At the r2SCAN level, the 10 O atoms (those within 4 Å of the defect) at an O vacancy (charge 0; the missing O was bonded to 1 In and 2 Ga; nearest metals Ga at 1.5 Å, Ga at 1.6 Å, In at 2.3 Å, In at 3.5 Å and Ga at 3.6 Å) in a-In-Ga-O (cation ratio In:Ga = 1:1) (remark: not checked against measurements; a learned potential made the glass; includes a lasting rearrangement of the glass) shows an average initial-state O 1s BE shift vs. the same atoms in the defect-free cell of -0.07 eV.
At the HSE06 level, Re on Hf's site beside a vacancy of S in free-standing monolayer 1T-HfS2 (remark: such sites, shapes and spins missed their lab check) shows a total spin magnetization for charge state 0 of 1 Bohr magnetons, a Re–S bond length to the nearest neighbor (q = 0) of 2.38 Å, a Bader partial charge on the Re atom, cell charge 0 of 0.87 e, a total spin magnetization for charge state -1 of 0.0 Bohr magnetons, a Re–S bond length to the nearest neighbor (q = -1) of 2.36 Å and a Bader partial charge on the Re atom, cell charge -1 of 0.67 e.
According to HSE06, Ca$_{2}$In (space group Pnma, no. 62) (after r2SCAN structural relaxation, unit cell with b < a < c) has a v$_{F}$ (Fermi-surface average) of 3.99 ×10⁵ m/s.
At the r2SCAN level, the superlattice intrinsic stacking fault on the (111) plane of scandium trialuminide (space group Pm$\bar{3}$m, no. 221) (R = 1/3[$\bar{1}$$\bar{1}$2], in-plane biaxial strain ε = +2%) (remark: this method missed its lab check) shows a fault energy per unit area of 141 mJ/m².
At the RPBE-D3//r2SCAN+rVV10 level, Cl atom adsorbed on the amorphous Al$_{2}$O$_{3}$ surface at 7.2 OH/nm² (θ = 0.90 nm⁻²) (remark: not checked against measurements; one small patch, and a learned potential made the glass; the surface is metastable, as it has a lower form; a bond of the surface opens) shows an E$_{ad}$ (negative values indicate attraction to the surface) of -1.03 eV and an adsorption energy E$_{ads}$, with ½ E(Cl$_{2}$) as the adsorbate reference of 0.27 eV.
At the PBEsol on r2SCAN+rVV10 geometries level, a TiC(001)/P4mm-KNbO$_{3}$(001)/TiC(001) capacitor under short-circuit boundary conditions (17 cation planes thick, ending in NbO2, rock-salt TiC strained to fit the film, abrupt single-domain model) (remark: the same calculation in HSE06 missed its lab check; the electrode is strained by up to 8.1%; sensitive to the k-mesh; carriers spilled into the film in r2SCAN+rVV10, so barriers and fields reflect a pinned band edge, not the interface) shows an electron barrier height for polarization directed away from the interface of -0.15 eV, an electron barrier height for polarization directed toward the interface of -0.46 eV, a hole Schottky barrier height with polarization pointing away from the interface of 1.70 eV and a Φ$_{p}$ (P pointing toward the interface) of 2.00 eV.
At the HSE06 level, V$_\text{Ga}$-H$_\text{i}$ in IGZO (space group P2/m, no. 10) (Ga and Zn ordered in rows, charge -1, spin 1/2, about C1 symmetry, nucleus: Ga with 5 O at 1.89 to 2.15 Å, 3.86 Å from the atom with the most spin) (remark: this charge is never the stable one; the isotropic part lacks core polarization) shows a ⁶⁹Ga principal hyperfine coupling constant (smallest in magnitude) of -9.80 MHz, an intermediate-magnitude principal value of the ⁶⁹Ga hyperfine tensor of -14.1 MHz and a largest-magnitude principal value of the ⁶⁹Ga hyperfine tensor of -14.6 MHz.
At the PBEsol level, B randomly substituted for Si in molybdenum disilicide (space group I4/mmm, no. 139) (Si-site fraction 5%, overall site fraction 3.2/100) shows a N(E$_{F}$) of 0.13 states/(eV atom).
At the rev-vdW-DF2 level, the transition state for diffusion of H into the Si-terminated tetragonal WSi2(112) surface (1.2 H/nm², most stable subsurface site at depth ≤ 2.15 Å ↔ most stable site at depth 2.15–4.3 Å) shows a height h of H above the top atoms of the bare surface of -3.27 Å, a shortest H–Si distance of 1.74 Å, a shortest H–W distance of 1.75 Å and a Bader effective charge of H of -0.57 e.
According to vdW-DF2, atomic H adsorbed on bare θ-TaN(0001), ending in Ta (θ = 1.12 nm⁻²) (remark: the same calculation in r2SCAN+rVV10 missed its lab check; the surface is metastable, as it has a lower form) has an E$_{ad}$ (negative values indicate attraction to the surface) of -3.54 eV and an adsorption energy E$_{ads}$, with ½ E(H$_{2}$) as the adsorbate reference of -1.09 eV.
According to transition-state theory on r2SCAN+rVV10, the reaction Si-O + H2O → Si-OH + H-O of one molecule with one Si-O bond in a-La$_{2}$Si$_{2}$O$_{7}$ (for one 1.61 Å Si–O bond chosen for a low-energy transition state, attacked Si bonded to 4 O, leaving O bonded to 1 Si and 2 La at 115° and 144° to that bond) (remark: not checked against measurements; a learned potential made the glass; other bonds change too; may be several orders of magnitude too high; the search is unsure in glasses with a metal; the highest of 2 saddles; includes the molecule's move from another atom, where it may react more easily; the attacked bond doesn't fully break; no tunnelling or back reaction) has a log10 of the first-order rate constant in s⁻¹ at 25 °C for a molecule adjacent to the bond of 5.1.
At the r2SCAN level, charge-compensated Gd-doped tetragonal HfO$_{2}$ (P42/nmc) with Gd on 12.5% of cation sites and vacancies on 3.12% of O sites (epitaxially strained to the (111) plane of the polar phase at +2% biaxial strain, in its own lowest-energy orientation, single Hf$_{28}$Gd$_{4}$O$_{62}$ SQS) (remark: not checked against measurements; the tetragonal cell is distorted, and is tetragonal only on average; 4f levels left out) shows a calculated energy band gap (counting any defect levels) of 4.73 eV.